Simulation summary

## bare Ru(0001), band of the symmetric Ru-F stretch of F bonded to three Ru (2 modes per cell) at the reacting site after the step WF5* → WF4* + F* (earlier: WF6 dissociates at its bond to F), 1.0 nm² cell
DFT (PBEsol) results
remark: the product may have lower forms
mean bond distance of the stretching bonds: 2.231 Å

## C (Fd-3m), Na on C's site, net spin 3 μB at charge 0 and 2 μB at charge -1
HISS results
remark: the spin is unsure; such values missed their lab check
0 K emission peak width (FWHM) for capture of a CBM electron by the 0 charge state: 0.25 eV
PL band width W(0 K) for hole capture by the -1 state: 0.11 eV

## hexagonal WS<sub>2</sub> (P6<sub>3</sub>/mmc, hexagonal), 2H polytype, pure shear stress on the (0001) plane in the [1-100] direction
r²SCAN+rVV10 results
gap between the layers (at 0% shear strain): 3.117 Å
gap between the layers (at 1.4% shear strain): 3.119 Å
gap between the layers (at 2.4% shear strain): 3.127 Å
gap between the layers (at 3% shear strain): 3.133 Å
gap between the layers (at 3.5% shear strain): 3.135 Å
gap between the layers (at 4.4% shear strain): 3.152 Å

## Si, pair made of substitutional bismuth and substitutional platinum, charge +1, atom: Si with 1 Pt at 2.34 Å and 3 Si at 2.35 to 2.38 Å, 2.3 Å from the defect
r²SCAN ΔSCF results
remark: such values missed their lab check; the ground state's spin is unsure; one k-point can split like atoms by about 0.3 eV; the frozen core may make Si's shifts 10 to 20% too large
Si 2p BE shift due to initial-state effects, relative to the perfect lattice: 0.62 eV

## SiO<sub>2</sub>(101) (α-cristobalite, 4.9 single silanols/nm²), reaction O-SnMe3* + NH3 → O-SnMe2(NH2)* + CH4 (co-reactant's ligand exchange; following O-H* + SnMe4 → O-SnMe3* + CH4; the grafted Sn is bonded to one O of the surface), lateral cell size 1.63 nm²
transition-state theory on r²SCAN+rVV10 results
remark: this method missed its lab check on barriers; a higher saddle may lie on the way
log_10 r for barrier crossing from the gas phase (r in s⁻¹ per unoccupied site, p = 1 Torr, T = 100 °C): -9.4
log_10 r for barrier crossing from the gas phase (r in s⁻¹ per unoccupied site, p = 1 Torr, T = 200 °C): -7.1
log_10 r for barrier crossing from the gas phase (r in s⁻¹ per unoccupied site, p = 1 Torr, T = 300 °C): -5.5
log_10 r for barrier crossing from the gas phase (r in s⁻¹ per unoccupied site, p = 1 Torr, T = 400 °C): -4.4
log10 of the rate constant (s⁻¹) for reaction from the adsorbed state at 100 °C: -7.9
log10 of the rate constant (s⁻¹) for reaction from the adsorbed state at 200 °C: -3.8

## amorphous Si3N4 with 4.3 NH2 and 4.3 NH per nm², etch step (*N)3Si(NH2) + HF(g) → (*N)2SiF(NH2) + *NH (HF breaking the Si-N back bond, with a neighbouring group of the surface as the proton's relay), at the Si that starts bonded to N at 1.72, N at 1.75, N at 1.77 and N at 1.77 Å, whose 1.77 Å bond breaks, 1.16 nm² cell
RPBE//r²SCAN+rVV10 results
remark: r2SCAN+rVV10 missed its lab check on barriers; a barrierless path may exist; a higher saddle may lie on the way; its edge-sharing tetrahedra may be unusually reactive; one patch of a glass that a learned potential made; one site of one small amorphous model; the saddle covers only a later part of the step; the saddle covers only part of the step; the surface is metastable, as it has a lower form
reverse barrier height: 2.23 eV

## O vacancy with added 2 H near the interface of amorphous Al2O3 on SnO(001), 1.1 Å from interface 1 on the amorphous Al<sub>2</sub>O<sub>3</sub> side
HSE06+D3(BJ) results
remark: one site in one model; not checked against measurements
final-minus-initial energy of the passivation reaction, exchanging atoms with molecular H<sub>2</sub>, at E<sub>F</sub> = E<sub>v</sub> + E<sub>g</sub>/2 of SnO: -1.13 eV

## AlH<sub>2</sub>Br adsorbed on Al-terminated D023-ZrAl<sub>3</sub>(110)
RPBE//rev-vdW-DF2 results
remark: the same calculation in rev-vdW-DF2 missed its lab check
energy of adsorption (negative = exothermic): -1.72 eV
formation energy relative to Al(s), HBr(g) and H<sub>2</sub>(g): -1.93 eV

## AlN, pair made of a substitutional magnesium impurity at the aluminum site and a substitutional titanium impurity at the aluminum site, charge -1, spin 1/2, about Cs symmetry, nucleus: Al with 4 N at 1.85 to 1.90 Å, 3.18 Å from the atom with the most spin, mean of 2 alike
PBEsol on HSE06 geometries results
remark: the isotropic part lacks core polarization
²⁷Al Fermi contact coupling A<sub>iso</sub>: 14.2 MHz
b(²⁷Al) = (A<sub>∥</sub> − A<sub>iso</sub>)/2: 1.05 MHz

## tetragonal MoSi<sub>2</sub>(110) ∥ 3C-SiC(111) (Si-terminated) coincidence interface with Cu on an Mo site, Mo replaced by a solute atom 1.4 Å from the interface, coverage one solute per 0.71 nm², 4 and 9 surface cells matched, relative rotation 0.1°, SiC strained -2% and -2.3%
r2SCAN meta-GGA results
remark: not checked against measurements; an idealized interface, with no sites tried inside the SiC
solute segregation energy, referenced to a substitutional site in bulk MoSi<sub>2</sub> (negative values favour segregation): -1.41 eV

## cubic Rh (Fm-3m, cubic), brittle cleavage along a (111) sheet of Cu solutes occupying Rh lattice sites, Γ_Cu = 4.0 nm⁻² (1 per 4 primitive 2D cells), cell charge q = 0, cleaved between atomic planes spaced by 2.19 Å
r2SCAN meta-GGA results
remark: not checked against measurements; r2SCAN probably overstates the clean faces' magnetism
change in rigid work of separation per Cu atom relative to the pure crystal: -0.35 eV
maximum traction under rigid separation: 32.6 GPa
relative change in peak traction with respect to the pure crystal: -5.7 %

## the reaction Co(tmeda)(C2H4)Cl* → Co(tmeda)Cl* + C2H4* on Co(0001), tmeda: tetramethylethylenediamine
optB88-vdW//rev-vdW-DF2 results
remark: this method puts whole depositions too far uphill; a bond is so stretched that an adsorbate may be little more than its pieces; a pose with a barely broken bond is lower
reaction energy with each species adsorbed separately: -0.61 eV

## NO on Hf/N-terminated HfN(100)
rev-vdW-DF2 results
remark: this method missed its lab check on binding energies
Gibbs free energy change on adsorption (harmonic) at 200 °C and 10 Pa: -1.73 eV
Gibbs free energy change on adsorption (harmonic) at 300 °C and 10 Pa: -1.47 eV
Gibbs free energy change on adsorption (harmonic) at 400 °C and 10 Pa: -1.22 eV

## Si–Si bond cleavage in the SiGe cluster model Si(OH)<sub>3</sub>-Si(SiH<sub>3</sub>)<sub>2</sub>GeH<sub>3</sub> by F⁻ in aqueous solution, 3 extra explicit H2O, [etchant] = 1 M, associative pathway
B3LYP-D4/C-PCM results
remark: this method missed its lab check
Gibbs free energy rise ΔG (25 °C, between the two barrier-defining points of ωB97M-V): 53.2 kJ/mol

## a Si vacancy with added H near the interface of SiO2 on the polar faces of 4H-SiC, 0.7 Å into the 4H-SiC from interface 1, the Si face, (0001), of 4H-SiC against SiO2
HSE06 hybrid DFT results
remark: one site in one model; not checked against measurements
hydrogen binding energy (positive when bound, relative to the free atom) for a charge-conserving reaction at q = -2: 4.32 eV
hydrogen binding energy (positive when bound, relative to the free atom) for a charge-conserving reaction at q = -3: 4.47 eV
energy gain on capture of a neutral H atom from vacuum (Fermi level at the 4H-SiC conduction-band minimum, positive if exothermic): 4.47 eV

## B diffusion along the Σ7 (321)[-111] symmetric tilt grain boundary in bcc W
RPBE results
remark: the same calculation in r2SCAN missed its lab check
barrier to interstitial diffusion of B along [-111]: 0.83 eV
barrier to interstitial diffusion of B along [1-45]: 4.13 eV

## pristine Al-O bond near the interface of amorphous Al<sub>2</sub>O<sub>3</sub> on one-layer MoS<sub>2</sub>, 2.1 Å into the amorphous Al2O3 from interface 1, total charge 0, reaction: among the atoms of Al-O + HF, a step that breaks Al-O, Al-O, Al-O and O-H and forms Al-O, Al-O and O-H
RPBE + transition-state theory with a kT/h prefactor results
remark: one path at one site in one model; a more direct path may be much lower; may include a change elsewhere in the stack; not checked against measurements
lg(k<sub>f</sub>/s⁻¹), ZPE-corrected, at 125 °C: 7.9
lg(k<sub>f</sub>/s⁻¹), ZPE-corrected, at 400 °C: 10.2
log10 k_−1 (k_−1 in s⁻¹, reverse step, ZPE-corrected) at 125 °C: 3.9
log10 k_−1 (k_−1 in s⁻¹, reverse step, ZPE-corrected) at 400 °C: 7.8

## aqueous cleavage of the Si-N bond of Si(SiH3)2(NH2)-NHSiH3 (a cluster model of silicon-rich nitride) by HF with H3O⁺, 3 extra explicit H2O, [preassociated etchant] = 1 M, associative mechanism
r²SCAN-D4/SMD//B3LYP-D4 results
remark: this method missed its lab check
ΔG(separated reactants → reactant complex) at 25 °C: -20.7 kJ/mol
Gibbs free energy of the first transition state (Si-F bond formation and 2 H transfers) relative to the separated reactants at 25 °C: -9.8 kJ/mol
G<sub>rel</sub> of the 1st intermediate (adduct, T = 25 °C, referenced to separated reactants): -42.9 kJ/mol
Gibbs free energy of the second transition state (H transfer) relative to the separated reactants at 25 °C: -41.6 kJ/mol
relative free energy at 25 °C of the adduct formed as the second intermediate, with the sum of the isolated reactants set to zero: -46.5 kJ/mol
free energy of the product complex with respect to the isolated reactants at 25 °C: -90.4 kJ/mol

## cubic MgZn<sub>3</sub>Se<sub>4</sub> (P-43m, cubic), substitutional molybdenum impurity at the magnesium site, ordered alloy
DD-RSH-CAM results
zero-phonon line energy E<sub>ZPL</sub> for capture of a hole by the defect with charge 0: 1.90 eV
Franck-Condon shift d<sub>FC</sub> for capture of a hole by a center of charge 0: 0.48 eV
average phonon energy ⟨ħω⟩ for hole trapping at a defect of charge 0: 22 meV
S (Huang–Rhys, lower bound) for h⁺ capture at q = 0: 21.9
classical barrier height E<sub>b</sub> for nonradiative h⁺ capture at q = 0: 1.07 eV
PL band maximum ħω_max for radiative capture of a VBM hole in charge state 0: 1.43 eV

## 4H-SiC (P63mc) doped with lead to 3.0×10²¹ cm⁻³ (6.25% of the carbon sites), charge-neutral periodic doping, hexagonal site bonded to 4 silicon atoms, cell fixed to the undoped r2SCAN lattice, dopant site symmetry 3m, no spin-orbit interaction
HSE06 on r²SCAN geometries results
remark: not checked against measurements; the structure may be peculiar to so small a cell; another form is close in energy, and other methods may prefer it; the doped cell is a semimetal
calculated mean energy of the second-lowest impurity band in the gap relative to the VBM: 1.34 eV
calculated lower edge of the second-lowest in-gap impurity band relative to the valence band maximum: 0.93 eV
calculated upper edge of the second-lowest dopant-induced band in the band gap above the valence-band maximum: 1.73 eV
filling of the second-lowest impurity band in the gap: 100 %
fraction on the lead atom of the second-lowest impurity band in the gap: 34 %
Pb neighbor projection of the second-lowest in-gap impurity band: 22 %

## MgO, copper at an interstitial site, charge state +2, 1 unpaired electron
r2SCAN meta-GGA results
copper–oxygen distance for the 2 closest oxygen neighbors: 1.80 Å
stretching force constant between copper and each of its 2 nearest oxygen atoms: 18.2 eV/Å²
interatomic distance r(Cu–O) to the 3rd through 4th closest O atoms: 2.03 Å
k<sub>stretch</sub>(Cu–O) for the 3rd–4th nearest O: 3.6 eV/Å²
copper–magnesium distance for the 2 closest magnesium neighbors: 2.17 Å
stretching force constant between copper and each of its 2 nearest magnesium atoms: 9.8 eV/Å²

## 4H-SiC(0001), with one OH on each top Si atom, ordered monolayer of the aminosilane C15H33NSi (O-H* + R-SiMe2(NMe2) → O-SiMe2R* + HNMe2, R = undec-10-enyl), surface density 2.04 molecules per nm², 1 in each cell
r²SCAN+rVV10 on rev-vdW-DF2 geometries results
remark: not checked against measurements; on the hexagonally stacked one of this polytype's two terraces; the reference surface relaxed to a lower form
average reaction energy per adsorbate (uncoated surface and gas as reference, negative = favourable): -0.96 eV

## Mg adatom on Os(0001)
transition-state theory on r²SCAN+rVV10 results
remark: this method missed its lab check on barriers
surface-diffusion hop rate per path, lowest-barrier direction, 25 °C: 5.2e+10 s⁻¹
surface-diffusion hop rate per path, lowest-barrier direction, 100 °C: 1.2e+11 s⁻¹

## 2L-MgBr<sub>2</sub> (antiparallel, AbC AcB → AbC BaC sliding), stacking written from the bottom layer up, anion sites capitalized
rev-vdW-DF2 results
remark: not checked against measurements
cell parameter a (kept at the isolated-layer value): 3.833 Å
change in the electrostatic potential discontinuity, top-side minus bottom-side vacuum: 3.5 mV
switchable 2D polarisation (half the magnitude of the change in vertical dipole per unit area): 0.016 pC/m
monolayer C<sub>11</sub>^2D: 36.8 N/m
monolayer C<sub>12</sub>^2D: 9.2 N/m

## GaN, pair made of a substitutional arsenic impurity at the nitrogen site and a substitutional arsenic impurity at the nitrogen site, total spin moment of 1 μB in the +1 charge state and 0 μB in the 0 charge state
HSE06 hybrid DFT results
remark: such barriers missed their lab check, and real ones can be far lower
classical electron trapping barrier from configuration-coordinate potential energy curves, defect charge +1 before capture: 0.55 eV
Marcus electron-capture barrier, q = +1: 0.80 eV
hole capture barrier from Marcus theory (initial charge state 0): 0.19 eV

## Ga at the coincidence interface of Cu(111) with Ta-terminated WC-type TaN(0001), one solute atom per 0.66 nm², matched at 4:3 surface cells, rotated by 30°, TaN strained by -0.6% and -0.6%
DFT (PBEsol) results
remark: the same calculation in r2SCAN missed its lab check; an idealized interface, with no sites tried inside the TaN; the conductor would break within itself first
ΔW<sub>sep</sub> per solute atom (Rice-Wang), solute on the Cu fracture surface, negative for embrittlement: -0.27 eV

## ZnInGaO4 (R3m), Be on Ga's site, ordered model, charge +1, no free-carrier scattering, 1e20 defects/cm³, averaged over directions
r²SCAN + T-matrix and Boltzmann transport results
remark: this method missed its lab check on dopants that give free carriers; the defect's scattering is probably a little low; the real, disordered material conducts heat much less well
lattice thermal conductivity κ<sub>L</sub> at 300 K including only the force-constant perturbation of the defect: 17.8 W/(m K)

## clean (100)-oriented TiN surface, surface Ti atom (bonded to 5 N, and to Cl of the adsorbate; 0.1 Å below the adsorbate-free surface's top heavy atom; one of 2 alike) beside intact adsorbed AlMeCl2, surface coverage 0.86 nm⁻²
PBEsol ΔSCF on r²SCAN+rVV10 geometries results
remark: its lab check passed, but had no case like this
Ti 2p3/2 core-level shift with respect to the substrate line: 0.05 eV

## (Sc, Cl)-codoped ZrO<sub>2</sub> in the antipolar Pbca structure (3.12% cation and 1.56% anion substitution, respectively), cell and ions relaxed to zero stress, single Zr<sub>31</sub>ScO<sub>63</sub>Cl SQS cell
DFT-LDA results
remark: not checked against measurements
shortest lattice parameter of the pseudocubic cell: 4.998 Å
length of the middle pseudocubic axis: 5.039 Å
longest pseudocubic axis: 5.222 Å

## gaseous Ge(OH)(dmap), name: (1-dimethylamino-2-propoxo)(hydroxo)germanium
binary-encounter-Bethe (BEB) theory on Hartree-Fock orbitals with an ωB97M-V threshold results
remark: this method missed its lab check
maximum of the total ionization cross section σ<sub>ion</sub>(E) for electron collisions: 21.0 Å²

## one Cl atom replacing one O atom in amorphous In-Ga-Zn oxide (In:Ga:Zn atomic ratio 1:3:6), charge +1, as a chloride ion, with Cl bonded to Zn at 2.36 Å, Ga at 2.56 Å
r2SCAN meta-GGA results
remark: a learned potential made the glass
wavenumber of the highest harmonic normal mode of the defect in a frozen host: 247 cm-1
Bader charge of that Cl: -0.66 e

## Ga-Zn-O in the amorphous phase (Ga:Zn at. ratio 1:2), O atom (neighbours Ga at 1.81 Å (which has 4 O), Zn at 1.91 Å (4 O), Zn at 1.93 Å (4 O); 3.76 Å from the defect) at an O vacancy (charge 0; the missing O was bonded to 2 Ga and 1 Zn; nearest metals Ga at 1.6 Å, Ga at 1.6 Å, Zn at 2.9 Å, Zn at 3.4 Å and Zn at 3.4 Å), broadened by 1 eV, energy scale aligned to the experimental peak of ZnO
LAK with a full core hole on r²SCAN geometries results
remark: such values missed their lab check; a learned potential made the glass; includes a lasting rearrangement of the glass
oxygen K-edge XAS onset (0.25 Mb cross-section threshold): 532.23 eV
E<sub>centroid</sub> (O K-edge XAS, 528–548 eV): 538.56 eV
position of the 1st of 3 absorption peaks at the O K edge: 533.6 eV
energy position of oxygen K-edge XANES peak 2 of 3: 535.5 eV
O K-edge XAS peak energy E<sub>peak</sub> (3rd of 3): 543.5 eV